{"compound": "pristine MgO(100)", "system": "etch step COF2(g) → COF (on 1 Mg and 1 O) + F (on 2 Mg), with the surface's Mg-O parted (COF2 breaking its C-F bond), simulation cell of 1.41 nm²", "method": "r2SCAN+rVV10", "remark": "the saddle covers only a later part of the step; the saddle may be that of another motion", "ZPE(TS) − ZPE(separated reactants) [eV]": 0.03}
{"compound": "amorphous In-Zn oxide (In:Zn = 5:1)", "system": "Zn atom (bonded to 4 O; 3.96 Å from the defect) at an O vacancy holding two H (charge 0; as two H on metals; the missing O was bonded to 3 In; nearest metals In at 2.0 Å, In at 2.3 Å, In at 2.5 Å, Zn at 2.9 Å and In at 3.4 Å)", "method": "LAK on r2SCAN geometries", "remark": "such values missed their lab check; a learned potential made the glass", "⁶⁷Zn quadrupole coupling constant (C_Q) [MHz]": 21.7}